Computed values

DFT (PBEsol) run on LaInZnTe₂Se (#6) finished: orientationally averaged effective hole mass (harmonic average) = 0.514 mₑ, isotropic shear modulus μ (Hill approximation) = 14.81 GPa, isotropic Young's modulus in the Voigt–Reuss–Hill (VRH) scheme = 36.48 GPa, maximum phonon frequency at Γ (simulation cell) = 192.9 1/cm, excess enthalpy over a mechanical mixture of P21/m LaInZnTe₃ and P21/m LaInZnSe₃ = 10.19 meV per atom, VRH Poisson's ratio = 0.231
r2SCAN+D4 run on BSe (#164), sheet, 3-layer finished: orientationally averaged effective hole mass (harmonic average) = 4.655 mₑ
rVV10 run on Sn₂PtS₆ (#12) finished: orientationally averaged effective hole mass (harmonic average) = 0.472 mₑ, isotropic shear modulus μ (Hill approximation) = 24.45 GPa, isotropic Young's modulus in the Voigt–Reuss–Hill (VRH) scheme = 61.15 GPa, VRH Poisson's ratio = 0.251
SCAN+rVV10 run on Cd₂AlIn₃O₈ (#166) (remark: doubtful) finished: orientationally averaged effective hole mass (harmonic average) = 1.475 mₑ